{"compound": "amorphous form of InGaZnO4", "system": "Zn atom (bonded to 4 O; 3.81 Å from the defect) at interstitial H (charge -1; as H on metal; nearest metals Zn at 1.7 Å, Zn at 1.7 Å, Ga at 2.8 Å, Zn at 3.4 Å and Ga at 3.5 Å)", "method": "r2SCAN", "remark": "not checked against measurements; a learned potential made the glass; usually not the lowest form at this charge; includes a lasting rearrangement of the glass; without the cell's charged background, about 0.2 eV higher per unit of positive charge; with the core hole its sign may differ", "initial-state Zn 1s binding energy relative to the average for zinc in the defect-free film [eV]": -0.27, "initial-state Zn 1s core-level binding energy shift relative to the same atom in the defect-free structure [eV]": 0.15}
{"compound": "amorphous In-Zn oxide (In:Zn = 1:1)", "system": "Zn atom (bonded to 4 O; 3.68 Å from the defect) at an O vacancy holding one H (charge -1; as H on metal; the missing O was bonded to 1 In and 3 Zn; nearest metals Zn at 1.8 Å, Zn at 2.1 Å, In at 2.2 Å, Zn at 2.4 Å and Zn at 3.3 Å)", "method": "r2SCAN", "remark": "not checked against measurements; a learned potential made the glass; it may ionize in a larger cell; metals trap two of the electrons, and in HSE06 such forms are almost never as stable as charge +1; without the cell's charged background, about 0.2 eV higher per unit of positive charge; with the core hole its sign may differ", "initial-state Zn 1s binding energy relative to the average for zinc in the defect-free film [eV]": -0.13, "initial-state Zn 1s core-level binding energy shift relative to the same atom in the defect-free structure [eV]": 0.06}
{"compound": "amorphous In-Ga-Zn oxide (In:Ga:Zn = 4:2:3)", "system": "Zn atom (bonded to 4 O; 3.29 Å from the defect) at an O vacancy holding one H (charge -1; as H on metal; the missing O was bonded to 1 In, 1 Ga and 1 Zn; nearest metals Ga at 1.4 Å, In at 1.8 Å, Zn at 2.2 Å, In at 3.2 Å and Zn at 3.3 Å)", "method": "r2SCAN", "remark": "not checked against measurements; a learned potential made the glass; it may ionize in a larger cell; metals trap two of the electrons, and in HSE06 such forms are almost never as stable as charge +1; without the cell's charged background, about 0.2 eV higher per unit of positive charge; with the core hole its sign may differ", "initial-state Zn 1s binding energy relative to the average for zinc in the defect-free film [eV]": 0.12, "initial-state Zn 1s core-level binding energy shift relative to the same atom in the defect-free structure [eV]": -0.05}
{"compound": "amorphous In-Ga-Zn oxide (In:Ga:Zn = 1:3:6)", "system": "Zn atom (bonded to 5 O; 3.66 Å from the defect) at interstitial H (charge -1; as H on metal; nearest metals Zn at 1.7 Å, Zn at 1.7 Å, Ga at 2.6 Å, Zn at 2.7 Å and Ga at 3.0 Å)", "method": "r2SCAN", "remark": "not checked against measurements; a learned potential made the glass; usually not the lowest form at this charge; without the cell's charged background, about 0.2 eV higher per unit of positive charge; with the core hole its sign may differ", "initial-state Zn 1s binding energy relative to the average for zinc in the defect-free film [eV]": 0.12, "initial-state Zn 1s core-level binding energy shift relative to the same atom in the defect-free structure [eV]": -0.13}
{"compound": "amorphous In-Zn mixed oxide with a molar In-to-Zn ratio of 1:3", "system": "Zn atom (bonded to 5 O; 3.84 Å from the defect) at interstitial H (charge -1; as H on metal; nearest metals Zn at 1.7 Å, Zn at 1.7 Å, Zn at 2.5 Å, Zn at 2.7 Å and Zn at 2.8 Å)", "method": "r2SCAN", "remark": "not checked against measurements; a learned potential made the glass; usually not the lowest form at this charge; without the cell's charged background, about 0.2 eV higher per unit of positive charge; with the core hole its sign may differ", "initial-state Zn 1s binding energy relative to the average for zinc in the defect-free film [eV]": -0.11, "initial-state Zn 1s core-level binding energy shift relative to the same atom in the defect-free structure [eV]": -0.14}